GGA-PBE run on LaLuAl2O6 (No. 125) (remark: doubtful: it includes the strain energy of another functional's geometry) finished: energy of formation = -3.2 eV/atom
WC run on Li2TaSe2 (No. 115) finished: energy of formation = -0.4 eV/atom
MACE-MPA-0+D3(BJ) (machine-learned potential) run on BaAl2HfO6 (No. 123) finished: energy of formation = -3.1 eV/atom
GGA-PBE run on NiCuCd3P10 (R3m) finished: energy of formation = -0.1 eV/atom